Computed values

r2SCAN meta-GGA gives a neutral Ga interstitial in Ba4Ga2O (P21/m) (28-atom cell, from the pure elements) a formation energy of -1.11 eV.

DFT (PBEsol) gives a neutral C-on-N antisite in MnHgC4N4S4 (P1) (28-atom cell, from the pure elements) (remark: doubtful: it relaxed to a cell whose proportions differ from the given one's by over 8%) a formation energy of 2.98 eV.